Computed values

| Crystal | Symmetry | Functional | Remark | Formation energy per atom [eV atom⁻¹] | experiment |
|---|---|---|---|---|---|
| InGa2PSb2 | Cm | LAK | doubtful: it includes the strain energy of another functional's geometry | -0.30 | - |
| Mg3TiAg4 | P4/mmm | DFT (r2SCAN) | - | -0.09 | - |
| SiMoO5 | C2/c | hybrid DFT (HSE06) | - | -2.20 | - |
| PdCuGa2 | Fm-3m | DFT (r2SCAN) | - | -0.27 | - |
| Cs2MgPbTe4 | I-42m | hybrid DFT (HSE06) | - | -0.81 | - |
| Ca2NbN3 | C2/c | hybrid DFT (HSE06) | - | -1.23 | - |
| HgSnZn2Te4 | C2/m | hybrid DFT (HSE06) | - | -0.24 | - |
| NiCu2Sn2 | P-6m2 | DFT (PBEsol) | - | -0.13 | - |
| Sr2Sn3O8 | C2/m | DFT (r2SCAN) | - | -2.32 | - |
| Hf2GaGe3 | R-3m | optB88-vdW | - | 0.08 | - |
| Ti4ZnCoN2 | Amm2 | hybrid DFT (HSE06) | - | -0.99 | - |
| Y2SiS | R-3m | WC | - | -1.48 | - |
| rucklidgeite (PbBi2Te4) | - | hybrid DFT (HSE06) | doubtful: it includes the strain energy of another functional's geometry | -0.32 | formation enthalpy -0.2495 eV/atom (298 K) |
| TaW2VP4 | P-6m2 | PBEsol+SOC | doubtful: it includes the strain energy of another functional's geometry | -0.73 | - |
| PbZn4Se5 | Imm2 | DFT (PBEsol) | - | -0.55 | - |
| LaPt2PdSi2 | P-3m1 | DFT (PBEsol) | - | -1.00 | - |
| Cs2NaIrO6 | Fm-3m | DFT (r2SCAN) | - | -1.12 | - |
| Hf3Co6Al2In | Immm | hybrid DFT (HSE06) | doubtful | -0.51 | - |
| Li2GeSe2Te | Imm2 | optB88-vdW | doubtful: it includes the strain energy of another functional's geometry | -0.74 | - |
| VMoS4 | Pm | optB88-vdW | - | -1.07 | - |
| Li2GeTe3 | Imm2 | DFT (PBEsol) | - | -0.46 | - |
| YNbN2 | P63/mmc | r2SCAN+SOC | - | -1.66 | - |
| Al3SnCu2 | Fmm2 | PET-OMat-S (machine-learned potential) | - | -0.04 | - |
| MgHfN2 | I41/amd | AM05 | doubtful: it includes the strain energy of another functional's geometry | -1.67 | - |